When ordered BeI0.5Br1.5 in No. 8 is calculated with rev-vdW-DF2, the formation enthalpy is -1.1 eV/atom.
We ran RPBE on TiNbC in No. 156 and found that its DOS within ~0.4 eV of EF is 0.799 states/eV per atom.